an As vacancy near the interface of HfO2 on GaAs(110), 0.9 Å into the GaAs from interface 1, the upper (110) face of GaAs against HfO2, at a site bonded to 3 Ga + 1 Hf, Fermi level at the VBM of GaAs, against grey As by DFT-r2SCAN (remark: one site in one model; includes a wider rearrangement of the stack; not converged with the cell's size; not checked against measurements) => formation energy (charge +1) 1.74 eV, formation energy (charge 0) 2.26 eV, formation energy (charge -1) 2.52 eV
CH adsorbed on Al-terminated γ-TiAl(110) precovered with 15.3 Al per nm², slab area 1.37 × 10⁻¹⁴ cm² per cell by r2SCAN+rVV10//rev-vdW-DF2 (remark: the same calculation in rev-vdW-DF2 missed its lab check on clean surfaces; the slab's lower magnetic state isn't used) => formation energy (against CH4(g) and H2(g)) 1.17 eV, change in adsorption energy from the clean surface (positive if weaker) 0.42 eV
Zr(cyclo[C(CH3)CHCCHCH])(MeCp) adsorbed on Al-terminated D023-ZrAl3(110) by optB88-vdW//rev-vdW-DF2 (remark: the same calculation in rev-vdW-DF2 missed its lab check; an adsorbate's ring lies on the surface, and has nearly left its metal) => formation energy (against Zr(s), CH4(g) and H2(g)) 9.42 eV
O interstitial near the SiO$_{2}$/Si$_{3}$N$_{4}$ interface, 0.5 Å into the amorphous SiO2 from interface 2, bonded to 2 Si at charge +2, bonded to 2 Si at charge -2, Fermi level at the VBM of amorphous Si3N4, against O2 molecules by HISS (remark: one site in one model; includes a wider rearrangement of the stack; the defect moves or rebonds away from this site; not converged with the cell's size; not checked against measurements) => formation energy (charge +2) -1.91 eV
SiBr$_{3}$(ads) on the mixed Mo–Si termination of tetragonal MoSi$_{2}$(110) by r2SCAN+rVV10//rev-vdW-DF2 (remark: the same calculation in rev-vdW-DF2 missed its lab check) => formation energy (against HBr(g), SiH4(g) and H2(g)) -4.43 eV
H atom in an interstitial position near the boundary between nitrided SiO$_{2}$ and 4H-SiC polar faces, 4.7 Å into the 4H-SiC from interface 2, the C face, (000-1), of 4H-SiC against nitrided SiO2, bonded to 1 C at charge +1, bonded to 4 Si at charge -1, Fermi level at the VBM of 4H-SiC, against H2 molecules by HISS (remark: one site in one model; not checked against measurements) => formation energy (charge +1) 0.42 eV, formation energy (charge 0) 3.15 eV
O vacancy in amorphous In2O3 (in cells of 150 atoms), 7-site average, 4 In around the O site, Fermi level at the CBM, chemical potential from ½O$_{2}$ by DFT-HSE06 (remark: a learned potential made the glass; not checked against measurements; some of its traps are shallow in r2SCAN, and may ionise in a larger cell) => formation energy (charge 0) 3.34 eV
CH adsorbed on Ir(111) precovered with 5.8 CH3C per nm², 1.03 nm² cell by optB88-vdW//rev-vdW-DF2 (remark: the same calculation in rev-vdW-DF2 missed its lab check on clean surfaces) => formation energy (against CH4(g) and H2(g)) 0.88 eV, change in adsorption energy from the clean surface (positive if weaker) 0.39 eV
N_O point defect close to the interface of amorphous Al$_{2}$O$_{3}$ on amorphous In$_{3}$GaZn$_{2}$O$_{8}$, 0.1 Å into the amorphous In3GaZn2O8 from interface 1, at a site bonded to 1 Al + 1 Ga + 1 In, Fermi level at the VBM of amorphous In3GaZn2O8, against N2 molecules and O2 molecules by DFT-HSE06 (remark: one site in one model; includes a wider rearrangement of the stack; an unsure charge correction; its depth differs with its charge; not checked against measurements) => formation energy (charge +3) -1.88 eV
N_O point defect close to the interface of amorphous HfO$_{2}$ on amorphous In$_{3}$GaZn$_{2}$O$_{8}$, 6.4 Å into the amorphous In3GaZn2O8 from interface 1, at a site bonded to 1 Ga + 2 In + 1 Zn, Fermi level at the VBM of amorphous In3GaZn2O8, against N2 molecules and O2 molecules by DFT-HSE06 (remark: one site in one model; includes a wider rearrangement of the stack; not checked against measurements) => formation energy (charge +3) -0.11 eV, formation energy (charge +2) 1.03 eV, formation energy (charge +1) 3.45 eV
surface-bound HfBr$_{2}$ on (210)-oriented HfSi (silicon termination, axial lengths b < c < a) by r2SCAN+rVV10//rev-vdW-DF2 (remark: the same calculation in rev-vdW-DF2 missed its lab check) => formation energy (against Hf(s), HBr(g) and H2(g)) -4.44 eV
extra Ga atom at an interstitial site near the amorphous Al$_{2}$O$_{3}$/amorphous InGaZn$_{4}$O$_{7}$ interface, 6.7 Å into the amorphous InGaZn4O7 from interface 2, bonded to 5 O at charge +3, Fermi level at the VBM of amorphous InGaZn4O7, against α-Ga by DFT-HSE06 (remark: one site in one model; includes a wider rearrangement of the stack; the defect moves or rebonds away from this site; not converged with the cell's size; a hybrid's energy for a metal is a doubtful reference; not checked against measurements) => formation energy (charge +3) -8.85 eV